SnCs2ICl5 (space group I4mm) / rSCAN (remark: doubtful: it includes the strain energy of another functional's geometry) / mixing energy relative to Cs2SnI6 and Cs2SnCl6 in the Fm-3m structure 15.63 meV/atom